Calculated properties

Crystal, System, Functional, Remark, Quadrupole coupling C_Q of ¹¹⁵In [MHz], Field-gradient asymmetry η
amorphous In-Zn mixed oxide with a molar In-to-Zn ratio of 5:1, "In atom (bonded to 5 O; 3.79 Å from the defect) at interstitial H (charge -1; as H on metal; nearest metals In at 1.9 Å, In at 2.0 Å, In at 2.9 Å, In at 3.1 Å and In at 3.3 Å)", r2SCAN meta-GGA, "such values missed their lab check, which had only other elements; a learned potential made the glass; usually not the lowest form at this charge; includes a lasting rearrangement of the glass", 223, 0.46